With r2SCAN+rVV10, we obtain for triclinic CuGaMoO5 (P-1) a net moment of 0.00 μB/atom.

With r2SCAN, we obtain for orthorhombic Ba2LaAg2 (Cmmm) a net moment of 0.00 μB/atom.

With r2SCAN+rVV10, we obtain for trigonal BiRhRuO6 (P312) a net moment of 0.22 μB/atom.

Calculations on triclinic Cu3Ni4O7 (P1) with r2SCAN+U yield a net moment of 0.00 μB/atom.

Calculations on WCoBe (Imma) with r2SCAN yield a net moment of 0.57 μB/atom.

With r2SCAN, we obtain for orthorhombic SiTe2 (Ibam) a net moment of 0.00 μB/atom.

Calculations on trigonal YFeNi2Ge2 (P-3m1) with r2SCAN yield a net moment of 0.00 μB/atom.

Calculations on monoclinic ZnInHfN3 (Cc) with r2SCAN yield a net moment of 0.00 μB/atom.

With r2SCAN, we obtain for trigonal Co6Ni6H5 (P-3m1) (remark: the magnetic order is undecided) a net moment of 0.70 μB/atom.

With r2SCAN+rVV10, we obtain for monoclinic TiRuS3 (P2_1/m) a net moment of 0.00 μB/atom.

With r2SCAN+U, we obtain for trigonal Ti2GeO5 (P-3) a net moment of 0.00 μB/atom.

Calculations on triclinic ordered BiSb1.5P1.5 (P-1) with r2SCAN+rVV10 yield a net moment of 0.00 μB/atom.